With HSE06+D3(BJ) + transition-state theory with a kT/h prefactor, we obtain for an S vacancy near the a-HfO2/monolayer-MoS2 interface (1.5 Å into the monolayer MoS2 from interface 2, total charge +1, reaction: H in the S vacancy → the vacancy + H on a nearby anion) (remark: one path at one site in one model; not checked against measurements) a log10 of the zero-point-corrected forward rate per second (at 125 °C) of -8.9 and a log10 of the zero-point-corrected forward rate per second (at 400 °C) of 0.3. Calculations on a C atom (in a molecule with no bond to the surface; bonded to N and 3 C; one of 2 alike) of intact adsorbed W(NtBu)2(NMe2)2 on (101) face of alpha-cristobalite SiO2 carrying 4.9 hydroxyls per square nanometre as single silanols (adsorbate coverage of 0.61 per nm²) with PBEsol ΔSCF on r2SCAN+rVV10 geometries (remark: its lab check passed, but had no case like this) yield a core-level C 1s binding energy (from the vacuum level of the adsorbate-free surface, calibrated to one measured line) of 291.36 eV. With LAK on r2SCAN geometries, we obtain for InSb (F-43m) with C replacing 3.12% of the Sb atoms (4.5×10²⁰ cm⁻³) (periodic doping, neutral charge state, lattice vectors held at pristine r2SCAN+rVV10 values, SOC off) (remark: not checked against measurements) a Fermi level below the valence band edge (undoped host with as many holes in rigid bands) of 0.198 eV and a density of states at the Fermi level (undoped host with as many holes in rigid bands) of 3.6e+21 per eV per cm³. With HSE06, we obtain for an O vacancy with added H near the interface of SiO2 on Si0.75Ge0.25(001) strained to Si (0.4 Å into the amorphous SiO2 from interface 1) (remark: one site in one model; its depth differs with its charge; not checked against measurements) a passivation reaction energy (negative if exothermic) exchanging atoms with H2 molecules (Fermi level at mid-gap of Si0.75Ge0.25) of 0.88 eV. Calculations on a surface In atom (bonded to 3 P, and to S of the adsorbate; 0.2 Å below the adsorbate-free surface's top heavy atom) beside the adsorbed product of the step H2S → SH* + H* (H2S dissociates at a bond to H) on pristine InP (110) facet (adsorbate coverage of 0.68 per nm²) with r2SCAN ΔSCF on r2SCAN+rVV10 geometries (remark: its lab check passed, but had no case like this; its calibration, in a metal, may not carry over; the product may have lower forms) yield a core-level In 3d5/2 binding energy (from the vacuum level of the adsorbate-free surface, calibrated to one measured line) of 449.07 eV. Calculations on an In atom (neighbours O at 2.06, 2.12, 2.13 and 2.31 Å; nearest metal Ga at 3.11 Å; 2.02 Å from the defect) with the most spin in its sphere at an O vacancy (charge +1; the missing O was bonded to 1 In and 2 Ga; nearest metals Ga at 2.0 Å, In at 2.0 Å, Ga at 2.5 Å, Ga at 3.0 Å and Ga at 3.4 Å) in amorphous In-Ga-O with In:Ga = 1:2 with r2SCAN (remark: not checked against measurements; a learned potential made the glass; this method's Ga and In couplings were 30 to 70% too small in two measured radicals; the isotropic part lacks core polarization; this form is never the stable one in HSE06) yield an isotropic ¹¹⁵In hyperfine coupling of 3356 MHz, a principal ¹¹⁵In hyperfine value (smallest in size) of 3270 MHz, a principal ¹¹⁵In hyperfine value (middle in size) of 3277 MHz and a principal ¹¹⁵In hyperfine value (largest in size) of 3520 MHz. Calculations on a surface Zr atom (bonded to 6 O, and to As of the adsorbate; 1.6 Å below the adsorbate-free surface's top heavy atom) beside intact adsorbed AsH3 on hydroxylated monoclinic ZrO2(-111) surface (4.5 bridging OH/nm²) (adsorbate coverage of 0.75 per nm²) with r2SCAN+rVV10 yield a shortest bond length Zr-O of 2.01 Å, a longest bond length Zr-O of 2.33 Å and a bond length Zr-As (to the adsorbate) of 3.09 Å. Calculations on the reaction Al(N(CH3)2)3* → Al(N(CH3)2)2* + N(CH3)2* on Al/Cu-terminated η2-CuAl(001) (axes b < c < a) with harmonic transition-state theory on optB88-vdW//rev-vdW-DF2 (remark: the same calculation in rev-vdW-DF2 missed its lab check on barriers) yield a log10 of the forward rate constant in s⁻¹ (200 °C) of 4.0, a log10 of the forward rate constant in s⁻¹ (300 °C) of 5.7, a log10 of the forward rate constant in s⁻¹ (400 °C) of 6.9, a log10 of the backward rate constant in s⁻¹ (300 °C, per site at unit coverages) of 4.2 and a log10 of the reaction probability per collision from the gas (300 °C) of 0.0. Calculations on one Br atom + free-standing SV graphene (one C vacancy) with rev-vdW-DF2 on r2SCAN+rVV10 geometries (remark: r2SCAN+rVV10 missed the one such barrier measured; partly strain, at r2SCAN+rVV10's lattice constant) yield an energy relative to an adatom on the pristine sheet (at the transition state for passing through) of 3.71 eV. With RPBE//r2SCAN+rVV10, we obtain for the etch reaction HfF4(s) + 3 Htfac(g) → HfF(tfac)3(g) + 3 HF(g) (tfac = trifluoroacetylacetonate) of HfF4 (bulk) (space group C2/c) (remark: only r2SCAN+rVV10 has a lab check's verdict) an overall reaction energy per atom removed of 1.41 eV. Calculations on the gas-phase oxidative addition RhCl(PF3) + PH3 → RhH(PH2)Cl(PF3) with ωB97M-V//ωB97X-D3(BJ) (remark: this method missed its lab check on activation energies) yield an activation enthalpy at 298 K (from separated reactants, triplet path) of -7.7 kJ/mol. Calculations on an O atom (bonded to 2 In, 1 Ga and 1 Zn; to 1 In, 1 Ga and 1 Zn without the defect; 3.40 Å from the defect) at an O vacancy with one H 2.9 Å away (charge -1; as H on metal; the missing O was bonded to 2 In and 2 Ga; the metals nearest to the vacant site are Zn at 0.9 Å, In at 2.2 Å, In at 2.4 Å, Ga at 2.6 Å and Zn at 3.4 Å) in amorphous indium gallium zinc oxide with an atomic ratio of In:Ga:Zn = 2:3:1 with r2SCAN (remark: such values missed their lab check; a learned potential made the glass; metals trap two of the electrons, and in HSE06 such forms are almost never as stable as charge +1) yield a quadrupole coupling C_Q of ¹⁷O of 3.34 MHz and a field-gradient asymmetry η of 0.67.